Computed values

At the r2SCAN meta-GGA level, La3Co2Ga3 (space group No. 12) shows an electrons per atom (filled shells, La 5d) of 2.2, a band centre from the Fermi level (filled shells, La 5d) of -2.27 eV, an electrons per atom (filled shells, La 4f) of 0.2, a band centre from the Fermi level (filled shells, La 4f) of -1.36 eV, an electrons per atom (filled shells, Co 3d) of 7.9 and a band centre from the Fermi level (filled shells, Co 3d) of -1.68 eV.